[DD-PBE0 on HSE06 geometries] diamond cubic elemental silicon in Fd-3m, Vac_Si–S_Si complex, charge -1, spin 1/2, about Cs symmetry, nucleus: Si with 4 Si at 2.36 to 2.37 Å, 4.06 Å from the atom with the most spin, mean of 2 alike (remark: sensitive to the k-mesh; rough, as it's sensitive to the k-mesh; the isotropic part lacks core polarization): ²⁹Si isotropic hf coupling (Axx + Ayy + Azz)/3 = -15.6 MHz, b(²⁹Si) (A∥ = a + 2b) = -2.19 MHz